Computed values

| formula | functional | remark | result |
|---|---|---|---|
| Re diffusion along the Σ7 (21-30)[0001] symmetric tilt grain boundary in hcp Ru | r²SCAN | this method missed its lab check | total activation energy for diffusion along [0001] 2.44 eV; total activation energy for diffusion along [4-510] 3.58 eV |
| diffusive transport of magnesium along the Σ3[1-10](111) symmetric tilt GB in copper (fcc) | PBEsol | the same calculation in r2SCAN missed its lab check | total activation energy for diffusion along [1-10] 1.85 eV; total activation energy for diffusion along [11-2] 1.85 eV; minimum activation energy over directions, referenced to bulk diffusion -0.03 eV; Ea,gb(min) − Ea,bulk + ΔE_seg -0.04 eV |
| diffusion of phosphorus in bulk iridium | PBEsol | the same calculation in r2SCAN missed its lab check | activation energy for diffusion (including any defect formation energy) 2.59 eV |
| C diffusion along the Σ17 (530)[001] symmetric tilt grain boundary in bcc Mo | r²SCAN | this method missed its lab check | total activation energy for diffusion along [001] 1.90 eV; total activation energy for diffusion along [3-50] 1.90 eV; minimum activation energy over directions, referenced to bulk diffusion 0.59 eV; Ea,gb(min) − Ea,bulk + ΔE_seg -1.68 eV |